Task: estimate the r2SCAN ΔSCF on r2SCAN+rVV10 geometries result for a surface Cu atom (bonded to 9 Cu, and to Ni of the adsorbate; level with the adsorbate-free surface's top heavy atom; one of 3 alike) beside the adsorbed product of the step Ni(CO)4 → Ni(CO)3* + CO* on bare Cu(111) (coverage 1.14 per nm²) (remark: its lab check passed, but had no case like this; the product may have lower forms).
Answer: Cu 2p3/2 binding energy (referenced to the Fermi level, calibrated to one measured line) 932.63 eV, Cu 2p3/2 chemical shift referenced to the substrate's own Cu 2p3/2 line -0.17 eV, initial-state contribution to the Cu 2p3/2 core-level shift relative to the substrate peak -0.19 eV and ΔBE_final(Cu 2p3/2) vs. substrate peak 0.02 eV